{"formula": "Na3CuTe2", "sg": "Pnma", "case": "temperature: 600, bands: hse06, carriers: electrons, doping: 19", "xc": "strained cells' stresses (r2SCAN+rVV10)", "longitudinal modulus M passed to AMSET [GPa]": 39}
{"formula": "Cu2CdCl4", "sg": "P-42m", "xc": "strained cells' stresses (r2SCAN)", "longitudinal modulus M passed to AMSET [GPa]": 34}
{"formula": "Cd3Te2S", "sg": "P3m1", "xc": "strained cells' stresses (r2SCAN)", "longitudinal modulus M passed to AMSET [GPa]": 64}
{"formula": "Cd2ZnTe3", "sg": "Cc", "case": "temperature: 900, bands: hse06, carriers: holes, doping: 19", "xc": "strained cells' stresses (r2SCAN+rVV10)", "longitudinal modulus M passed to AMSET [GPa]": 69}
{"formula": "Sr3As4", "sg": "Fdd2", "case": "temperature: 900, carriers: holes, doping: 19", "xc": "r2SCAN meta-GGA", "longitudinal modulus M passed to AMSET [GPa]": 74}
{"formula": "CaMg5O6", "sg": "C2/m", "case": "temperature: 900, bands: hse06, carriers: electrons, doping: 19", "xc": "strained cells' stresses (r2SCAN)", "longitudinal modulus M passed to AMSET [GPa]": 307}
{"formula": "LaF3", "sg": "P63/mmc", "xc": "strained cells' stresses (r2SCAN+rVV10)", "longitudinal modulus M passed to AMSET [GPa]": 178}
{"formula": "AlGeTe3", "sg": "P-31m", "xc": "strained cells' stresses (r2SCAN+rVV10)", "longitudinal modulus M passed to AMSET [GPa]": 51}
{"formula": "SbS2", "sg": "C2/m", "xc": "strained cells' stresses (r2SCAN+rVV10)", "longitudinal modulus M passed to AMSET [GPa]": 54}
{"formula": "YCuTe2", "sg": "P3m1", "case": "temperature: 600, bands: hse06, carriers: electrons, doping: 19", "xc": "strained cells' stresses (r2SCAN+rVV10)", "longitudinal modulus M passed to AMSET [GPa]": 93}
{"formula": "MgCd2ZnSe4", "sg": "I-4", "xc": "strained cells' stresses (r2SCAN+rVV10)", "longitudinal modulus M passed to AMSET [GPa]": 80}
{"formula": "CaAg2S2", "sg": "P-3m1", "xc": "strained cells' stresses (r2SCAN+rVV10)", "longitudinal modulus M passed to AMSET [GPa]": 109}
{"formula": "kawazulite (Bi2Te2Se)", "xc": "strained cells' stresses (r2SCAN+rVV10)", "longitudinal modulus M passed to AMSET [GPa]": 54}
{"formula": "NbBr2Cl2", "sg": "Immm", "xc": "strained cells' stresses (r2SCAN+rVV10)", "longitudinal modulus M passed to AMSET [GPa]": 33}
{"formula": "Bi3ScS6", "sg": "P21/m", "case": "temperature: 900, bands: hse06, carriers: holes, doping: 19", "xc": "strained cells' stresses (r2SCAN+rVV10)", "longitudinal modulus M passed to AMSET [GPa]": 81}
{"formula": "Ca6Sn2NF", "sg": "Fm-3m", "xc": "strained cells' stresses (r2SCAN)", "longitudinal modulus M passed to AMSET [GPa]": 108}